DFT results

B substituting for Si at the Mo(110)/4H-SiC(0001) interface, 1.22×10¹⁴ per cm² by r2SCAN meta-GGA (remark: a lone dopant may differ; an idealized interface; this method failed its lab check on Si and Ge) => dopant-induced shift of the electron Schottky barrier -0.12 eV
NiSi(001)/Si(001) interface with Sb substituted for Si, 1.12×10¹⁴ per cm² by HSE06 hybrid DFT (remark: a lone dopant may differ; an idealized interface; the same calculation in r2SCAN failed its lab check) => dopant-induced shift of the electron Schottky barrier -0.22 eV
sevenfold CoSi2(001)/Si(001) interface with As substituted for Si, 1.69×10¹⁴ per cm² by r2SCAN meta-GGA (remark: an idealized interface; this method failed its lab check) => dopant-induced shift of the electron Schottky barrier -0.41 eV
Ti5Si3(10-11)/Si(001) interface with Al substituted for Si, 0.56×10¹⁴ per cm² by r2SCAN meta-GGA (remark: another sort of site lies lower; a nearly equal site gives another shift; an idealized interface; this method failed its lab check) => dopant-induced shift of the electron Schottky barrier 0.12 eV
NiGe(212)/Ge(001) interface with Sb substituted for Ge, 1.55×10¹⁴ per cm² by r2SCAN meta-GGA (remark: the Fermi level reaches a band edge; an idealized interface; this method failed its lab check) => dopant-induced shift of the electron Schottky barrier -0.10 eV
CoSi2(110)/Si(110) interface with C substituted for Si, 1.59×10¹⁴ per cm² by HSE06 hybrid DFT (remark: another sort of site lies lower; a lone dopant may differ; an idealized interface; the same calculation in r2SCAN failed its lab check) => dopant-induced shift of the electron Schottky barrier 0.02 eV
Bi in place of Si at the interface of CoSi2(001) on Si(001), with half a plane of Co, 1.69×10¹⁴ per cm² by HSE06 hybrid DFT (remark: an idealized interface; the same calculation in r2SCAN failed its lab check) => dopant-induced shift of the electron Schottky barrier -0.02 eV
C49-TiSi2(010) contact on Si0.5Ge0.5(001) with Bi at the Ge or Si site of the interface, 0.81×10¹⁴ per cm² by r2SCAN meta-GGA (remark: an idealized interface; this method failed its lab check) => dopant-induced shift of the electron Schottky barrier 0.03 eV
NiSi2(001)/Si(001) interface with Al substituted for Si, 0.84×10¹⁴ per cm² by r2SCAN meta-GGA (remark: an idealized interface; this method failed its lab check) => dopant-induced shift of the electron Schottky barrier 0.02 eV
Pd_Co at the CoSi2(001)/Si0.5Ge0.5(001) interface, 0.81×10¹⁴ per cm² by r2SCAN meta-GGA (remark: an idealized interface; this method failed its lab check) => dopant-induced shift of the electron Schottky barrier -0.06 eV
F_i at the CoSi2(001)/Si0.5Ge0.5(001) interface, 0.81×10¹⁴ per cm² by r2SCAN meta-GGA (remark: another sort of site lies lower; an idealized interface; this method failed its lab check) => dopant-induced shift of the electron Schottky barrier -0.02 eV
Al in place of Si at the interface of C54-TiSi2(010) on Si(001), 1.35×10¹⁴ per cm² by r2SCAN meta-GGA (remark: an idealized interface; this method failed its lab check) => dopant-induced shift of the electron Schottky barrier 0.06 eV
In in place of Si at the interface of NiSi(001) on Si(001), 1.12×10¹⁴ per cm² by HSE06 hybrid DFT (remark: an idealized interface; the same calculation in r2SCAN failed its lab check) => dopant-induced shift of the electron Schottky barrier -0.04 eV
substitutional Ni on the Ti site at the C54-TiSi2(311)/Si(111) interface, 1.3×10¹⁴ per cm² by HSE06 hybrid DFT (remark: another sort of site lies lower; an idealized interface; the same calculation in r2SCAN failed its lab check) => dopant-induced shift of the electron Schottky barrier 0.03 eV
Al in place of Ge or Si at the interface of PtSi(110) on Si0.5Ge0.5(111), 0.63×10¹⁴ per cm² by r2SCAN meta-GGA (remark: the Fermi level reaches a band edge; an idealized interface; this method failed its lab check) => dopant-induced shift of the electron Schottky barrier -0.01 eV
Te_As at the TiN(001)/In0.5Ga0.5As(001) interface, 0.72×10¹⁴ per cm² by r2SCAN meta-GGA (remark: the Fermi level reaches a band edge; an idealized interface; this method failed its lab check on Si and Ge) => dopant-induced shift of the electron Schottky barrier 0.20 eV
Al/Si junction, Al(001) on Si(001), with substitutional Sb on the Si site at the interface, 0.42×10¹⁴ per cm² by r2SCAN meta-GGA (remark: an idealized interface; this method failed its lab check) => dopant-induced shift of the electron Schottky barrier -0.03 eV
interstitial Cl at the C49-TiSi2(010)/Si(001) interface, 1.69×10¹⁴ per cm² by HSE06 hybrid DFT (remark: another sort of site lies lower; a lone dopant may differ; an idealized interface; the same calculation in r2SCAN failed its lab check) => dopant-induced shift of the electron Schottky barrier 0.22 eV
As in place of Si at the interface of ZrSi2(010) on Si(001), 1.69×10¹⁴ per cm² by r2SCAN meta-GGA (remark: an idealized interface; this method failed its lab check) => dopant-induced shift of the electron Schottky barrier -0.05 eV
Ni_Pt at the PtSi(001)/Si(001) interface, 0.84×10¹⁴ per cm² by r2SCAN meta-GGA (remark: another sort of site lies lower; the Fermi level reaches a band edge; an idealized interface; this method failed its lab check) => dopant-induced shift of the electron Schottky barrier -0.01 eV
substitutional Y on the Ti site at the C54-TiSi2(010)/Si(001) interface, 1.35×10¹⁴ per cm² by r2SCAN meta-GGA (remark: an idealized interface; this method failed its lab check) => dopant-induced shift of the electron Schottky barrier -0.04 eV
S in place of Si at the interface of Ti5Si3(10-11) on Si(001), 1.69×10¹⁴ per cm² by r2SCAN meta-GGA (remark: another sort of site lies lower; a lone dopant may differ; an idealized interface; this method failed its lab check) => dopant-induced shift of the electron Schottky barrier -0.01 eV
Bi in place of Si at the interface of NiSi(212) on Si(001), 0.56×10¹⁴ per cm² by r2SCAN meta-GGA (remark: an idealized interface; this method failed its lab check) => dopant-induced shift of the electron Schottky barrier -0.06 eV
S in place of Si at the interface of CoSi2(001) on Si(001), with half a plane of Co, 0.84×10¹⁴ per cm² by r2SCAN meta-GGA (remark: another sort of site lies lower; an idealized interface; this method failed its lab check) => dopant-induced shift of the electron Schottky barrier -0.04 eV